We ran r2SCAN on r2SCAN+rVV10 geometries on a free-standing HfO2 slab (parent phase: tetragonal P42/nmc, orientation: (001), cation layers: 6) (indexed with a = 3.6 Å, b = 3.6 Å, c = 5.2 Å, 1 × (3 O → 2 N) per face per 25 Å² cell) (remark: not checked against measurements) and found that its energy of the crystal that it was cut from relative to the bulk monoclinic (P21/c) phase is 147.5 meV per cation.